First-principles data

monoclinic hafnium(IV) oxide, Li incorporated on the Hf sublattice (Li_Hf), total magnetization (μB): 3 for q = +2, 2 for q = +1 | HISS (remark: the same atoms are lower as another defect; the spin is unsure; such values missed their lab check) | classical (Franck-Condon) emission energy for radiative electron capture at charge +2 4.36 eV